First-principles data

With SCAN, we obtain for tetragonal Ba2Sr2Zr2SnPbO12 (space group P-4m2) (remark: doubtful: it includes the strain energy of another functional's geometry) a ΔH_mix relative to BaSrZrSnO6 (P42/mmc) and BaSrZrPbO6 (P42/mmc) of 1.338 meV/atom.